At the DFT (PBEsol) level, the (110) facet of Al$_{4}$PdSi (space group I4$_{1}$/amd) (slab thickness = 8.4 Å) shows a work function φ of 4.5 eV.

According to EV93, the (100) facet of AgCaSr (space group I4mm) (slab thickness = 5.7 Å) has a work function φ of 2.8 eV.

At the HSE06 hybrid DFT level, the (100) facet of Ag$_{2}$CuSbSe$_{4}$ (space group I$\bar{4}$2m) (slab thickness = 8.6 Å) shows a work function φ of 5.2 eV.

At the HSE06 hybrid DFT level, the (100) facet of ordered Ba$_{0.5}$Ca$_{0.5}$ (space group P4/nmm) (slab thickness = 14.0 Å) shows a work function φ of 2.5 eV.

At the SG4 level, the (100) facet of Ag$_{2}$W$_{5}$ (space group C2/m) (slab thickness = 9.2 Å) shows a work function φ of 4.3 eV.

According to WC, the (010) facet of InRh$_{2}$Y$_{2}$ (space group Immm) (slab thickness = 8.7 Å) has a work function φ of 3.4 eV.

According to HISS, the (100) surface of ZrAu2 (space group I4/mmm) (7.1 Å film) has a work function φ of 4.1 eV.

According to DFT (PBEsol), the (110) surface of La2RhSn4 (space group Amm2) (8.1 Å film) has a work function φ of 3.6 eV.

At the rMGGAC level, the (110) surface of half-Heusler MgPdSb (space group F-43m) (19.9 Å film) shows a work function φ of 4.4 eV.

At the DFT (PBEsol) level, the (100) surface of HfPd2Cu (space group I4/mmm) (7.9 Å film) shows a work function φ of 4.4 eV.

According to DFT (PBEsol), the (001) facet of CoNi$_{2}$ (space group I4$_{1}$/amd) (slab thickness = 15.5 Å) has a work function φ of 4.9 eV.

At the r2SCAN+D3(BJ)-ATM level, the (10$\bar{1}$0) facet of CaPd$_{2}$Sn (space group P6$_{3}$/mmc) (slab thickness = 7.9 Å) shows a work function φ of 3.5 eV.

According to HSE06 hybrid DFT, the (110) facet of FeMnTa$_{2}$ (space group P4/mmm) (slab thickness = 8.6 Å) has a work function φ of 4.7 eV.

At the r2SCAN+rVV10+SOC level, the (110) facet of HfMoN (space group P4/nmm) (slab thickness = 9.0 Å) shows a work function φ of 3.8 eV.

According to r2SCAN+D3(BJ), an isolated sheet of In2SSeTe (space group Cm, No. 8) (3 layers) (remark: doubtful) has a work function φ of 5.2 eV.

According to r2SCAN meta-GGA, the (001) facet of CoLa$_{3}$ (space group Pnma) (slab thickness = 13.0 Å) has a work function φ of 2.5 eV.